Calculated properties

SrIrSb₂ (No. 63), 193Ir Mössbauer resonance
functional: r2SCAN+rVV10
QS(Ir): -1.31 mm/s
Vzz at the Ir nucleus: -8.44 ×10²¹ V/m²
ηQ(Ir): 0.17

breathing pyrochlore CuInCr₄Se₈, neutral Cr vacancy (V_{Cr}), Cr-rich regime
functional: r²SCAN
remark: ends as In on Cr's site, 4.4 Å from a vacancy of In
variation of the total magnetic moment: -5.9 μ_B

La₃CuO₂S₃ (No. 62), single point on the r2SCAN geometry
functional: G0W0@HSE06
calculated energy band gap: 2.32 eV

GeIrS (No. 14)
functional: r²SCAN
magnitude of CQ(Ir): 335 MHz
highest nuclear quadrupole resonance frequency of iridium: 170 MHz

MnSc₂ZrS₆ (No. 146)
functional: r2SCAN + SOC
Mn orbital moment for magnetization along [0.01 1 0]: 0.004 μ_B
Mn orbital moment for magnetization along [1 0.48 −0.30]: 0.005 μ_B

SrPtGa2Ge (Imm2)
functional: r²SCAN
Vzz at the Pt nucleus: 9.38 ×10²¹ V/m²
ηQ(Pt): 0.65

FrMn(O₂)Cl₃ (No. 54)
functional: r2SCAN+U+rVV10
magnetic moment per atom: 0.00 μB/atom

Ti2IrZn (Cmcm)
functional: r²SCAN
magnitude of CQ(Ir): 133 MHz
highest nuclear quadrupole resonance frequency of iridium: 67.7 MHz

IrGe₄ (No. 152)
functional: r²SCAN
Vzz at the Ir nucleus: 4.61 ×10²¹ V/m²
ηQ(Ir): 0.34
magnitude of CQ(Ir): 91.0 MHz
highest nuclear quadrupole resonance frequency of iridium: 46.4 MHz

ScHfMn4 (F-43m)
functional: r2SCAN + SOC
magnetocrystalline anisotropy K: 0.53 MJ/m³
magneto-crystalline anisotropy energy E_MCA: 0.079 meV per magnetic atom

In₀.₃₇₅Al₀.₄₃₇₅Ga₀.₁₈₇₅N/In₀.₁₈₇₅Al₀.₈₁₂₅N heterostructure on a (0001) In₀.₁₈₇₅Ga₀.₈₁₂₅N substrate
functional: HSE06 + SOC
remark: this method failed a lab check: barrier for holes
valence band offset ΔEv (positive if lower in In₀.₁₈₇₅Al₀.₈₁₂₅N): 0.208 eV

FePd₄Au₅ (No. 12)
functional: r2SCAN + SOC
Fe orbital moment for magnetization along [1 0 −0.09]: 0.052 μ_B
μ_orb of Fe (spins ∥ b): 0.036 μ_B